Calculated properties

sapphire (Al<sub>2</sub>O<sub>3</sub>), Au interstitial (Au<sub>i</sub>), at the energy minimum of the migration path / HSE06 (remark: not checked against measurements) / defect relaxation volume in charge state +1 at E<sub>F</sub> = E<sub>VBM</sub> 24.1 Å^3 / charge-state +1 relaxation volume, Fermi level pinned to the conduction band edge 32.3 Å^3
zinc-blende InP (F-43m), C on P's site next to O on P's site, in its lowest form at each charge / r2SCAN / relaxation volume in charge state 0 -34.1 Å^3 / minimum dE_f/dε over defect orientations for biaxial tensile strain in the (001) plane, charge state 0 116 meV/% / upper bound over defect orientations of the formation energy change per unit tensile biaxial strain in the (001) plane, defect charge 0 140 meV/% / strain derivative of the defect formation energy for uniaxial stress along [110] (tensile strain positive), charge state 0, minimum over defect orientations 26 meV/% / rate of change of the formation energy with uniaxial-stress tensile strain along [110], q = 0, highest value over orientations 92 meV/%
GaAs, Fe-vacancy pair (Fe<sub>Ga</sub>–Vac<sub>Ga</sub>), at the energy minimum of the migration path / PBEsol (remark: the same calculation in r2SCAN missed its lab check) / defect relaxation volume in charge state -3 at E<sub>F</sub> = E<sub>VBM</sub> -21.2 Å^3 / charge-state -3 relaxation volume, Fermi level pinned to the conduction band edge -72.6 Å^3
AlN, S-Si pair (S<sub>N</sub>–Si<sub>Al</sub>), lowest-energy structure taken separately for each charge / DD-r2SCAN (remark: not checked against measurements) / defect relaxation volume in charge state +1 at E<sub>F</sub> = E<sub>VBM</sub> 10.8 Å^3 / charge-state +1 relaxation volume, Fermi level pinned to the conduction band edge 17.9 Å^3 / formation energy shift per percent of tensile biaxial (001) strain, q = +1, at E<sub>F</sub> = E<sub>V</sub> -81 meV/% / rate of change of the formation energy with uniaxial-stress tensile strain along [100], q = +1, Fermi energy at the valence band edge, lowest value over orientations -36 meV/% / maximum strain derivative of the defect formation energy over orientations, uniaxial tension along [100], charge state +1, Fermi level at the VBM -14 meV/%